Computed values

Q: What does DFT-PBEsol give for MgCaO2 (magnesium calcium oxide) in R-3m, No. 166 (+2% equibiaxial strain in (11-20), other strain components zero)?
A: The CBM effective mass is 0.35 m_0.